First-principles data

Task: estimate the HSE06 result for Mg$_{2}$Zn$_{2}$Se$_{3}$Te [Cm].
Answer: mean distance from Zn to its 4 nearest neighbours 2.532 Å and mean distance from Mg to its 4 nearest neighbours 2.629 Å

Task: estimate the HSE06 result for Zn$_{2}$CdHgS$_{3}$Se [Amm2].
Answer: mean distance from Zn to its 4 nearest neighbours 2.399 Å

Task: estimate the r2SCAN result for Mg$_{3}$ZnSTe$_{3}$ [Pmm2].
Answer: mean distance from Zn to its 4 nearest neighbours 2.650 Å

Task: estimate the r2SCAN result for ZnHg3SSe2Te [Pmm2].
Answer: mean distance from Zn to its 4 nearest neighbours 2.452 Å

Q: What does HSE06 give for HgZnSSe [Cm]?
A: The mean distance from Zn to its 4 nearest neighbours is 2.434 Å.

Task: estimate the r2SCAN result for MgZn$_{3}$Hg$_{2}$S$_{5}$Se [Cm].
Answer: mean distance from Zn to its 4 nearest neighbours 2.365 Å and mean distance from Hg to its 4 nearest neighbours 2.570 Å

Task: estimate the r2SCAN result for MgZn3Si4O12 [C2].
Answer: mean distance from Zn to its 4 nearest neighbours 1.938 Å and mean distance from Mg to its 4 nearest neighbours 1.928 Å

Task: estimate the HSE06 result for MgZnCd2STe3 [Pm].
Answer: mean distance from Zn to its 4 nearest neighbours 2.622 Å and mean distance from Cd to its 4 nearest neighbours 2.766 Å

Task: estimate the PBEsol result for Mg$_{4}$ZnCdSe$_{6}$ [P1].
Answer: mean distance from Zn to its 4 nearest neighbours 2.462 Å

Q: What does r2SCAN give for ordered Mg$_{0.5}$Zn$_{0.5}$Se [Pmn2$_{1}$]?
A: The mean distance from Zn to its 4 nearest neighbours is 2.476 Å.

Q: What does r2SCAN give for Mg$_{2}$Zn$_{2}$CdS$_{5}$ [Cm]?
A: The mean distance from Zn to its 4 nearest neighbours is 2.355 Å and the mean distance from Cd to its 4 nearest neighbours is 2.531 Å.

Q: What does r2SCAN give for MgZn$_{3}$S$_{2}$SeTe [Pm]?
A: The mean distance from Zn to its 4 nearest neighbours is 2.458 Å and the mean distance from Mg to its 4 nearest neighbours is 2.554 Å.

Task: estimate the HSE06 result for Mg$_{2}$ZnCd$_{3}$Se$_{4}$Te$_{2}$ [Cm].
Answer: mean distance from Zn to its 4 nearest neighbours 2.586 Å and mean distance from Cd to its 4 nearest neighbours 2.688 Å

Task: estimate the HSE06 result for Zn$_{2}$Sn$_{2}$P$_{3}$Sb [C2].
Answer: mean distance from Zn to its 4 nearest neighbours 2.467 Å

Task: estimate the PBEsol result for BeZn$_{2}$Te$_{3}$ [Cc].
Answer: mean distance from Zn to its 4 nearest neighbours 2.620 Å

Q: What does r2SCAN give for Mg$_{2}$ZnCd$_{3}$Se$_{2}$Te$_{4}$ [C2]?
A: The mean distance from Zn to its 4 nearest neighbours is 2.654 Å and the mean distance from Cd to its 4 nearest neighbours is 2.776 Å.